{"compound": "ordered AlP0.5Sb0.5", "space_group": "R3m, rhombohedral", "system": "neutral P-on-Al antisite defect (PAl) (next to 1 P and 3 Sb), 28 atoms per supercell", "method": "PBEsol", "computed largest eigenvalue gap in the neighborhood of the Fermi level [eV]": 0.266, "computed HOMO-LUMO gap [eV]": 0.212}